Computed values

amorphous Si<sub>28.8</sub>P<sub>3.9</sub>O<sub>67.3</sub>
functional: r2SCAN+rVV10
remark: a learned potential made the glass
mass density ρ<sub>m</sub>: 2.321 g/cm³
Young modulus: 68.845 GPa
⟨CN_cation⟩: 4.010
mean bond length: 1.611 Å
energy of formation ΔE<sub>f</sub>: -2.878 eV per atom

amorphous Si<sub>25.6</sub>Y<sub>13.8</sub>O<sub>38.2</sub>N<sub>22.4</sub>
functional: DFT (r2SCAN)
remark: a learned potential made the glass
computed E<sub>g</sub> including tail states: 3.655 eV

amorphous arsenic-selenium (31 at.% As and 69 at.% Se)
functional: r2SCAN+rVV10
remark: a learned potential made the glass
harmonic specific heat at 100 K: 0.227 J/g·K
harmonic specific heat at 150 K: 0.268 J/g·K
harmonic specific heat at 200 K: 0.288 J/g·K
harmonic specific heat at 250 K: 0.299 J/g·K
harmonic specific heat at 300 K: 0.305 J/g·K
harmonic specific heat at 400 K: 0.312 J/g·K

amorphous Al<sub>22.6</sub>Ca<sub>21.7</sub>O<sub>55.7</sub>
functional: r2SCAN+rVV10
remark: a learned potential made the glass
κ<sub>min</sub> (Cahill-Pohl, 300 K): 1.1 W/mK
Cahill minimum lattice thermal conductivity κ<sub>min</sub> at high temperature: 1.3 W/mK
longitudinal elastic wave speed: 6.42 km/s
transverse elastic wave velocity: 3.37 km/s

zirconium-phosphorus glass (78 at.% Zr and 22 at.% P)
functional: DFT (r2SCAN)
remark: a learned potential made the glass
DC electrical resistivity at 300 K in the Kubo–Greenwood formalism: 191 uOhm cm

amorphous Si<sub>39.4</sub>Ca<sub>2.5</sub>O<sub>11.6</sub>N<sub>46.5</sub>
functional: r2SCAN+rVV10
remark: a learned potential made the glass
average Z*(Ca): 2.47 e
average Z*(N): -2.38 e
average Z*(O): -2.03 e
average Z*(Si): 3.25 e

amorphous ZrSiO<sub>4</sub>
functional: r2SCAN+rVV10
remark: a learned potential made the glass; this method failed its lab check; its conductivities tend to be low
k<sub>AF</sub> (T = 600 K): 0.917 W/mK

amorphous C47Si46H7 at 2.418 g/cm³
functional: r2SCAN+rVV10
remark: a learned potential made the glass; the glass is under strong stress; this method failed its lab check; its conductivities tend to be low
Allen–Feldman thermal conductivity κ<sub>AF</sub> at 300 K: 1.11 W/mK
D<sub>th</sub> at 300 K: 0.581 mm²/s